At the r2SCAN level, hexagonal Co6AuP4 in P-6m2, hexagonal shows a formation energy of -0.3 eV per atom.

According to r2SCAN, monoclinic Cu10Te4S13 in Cm, monoclinic has a formation energy of -0.2 eV per atom.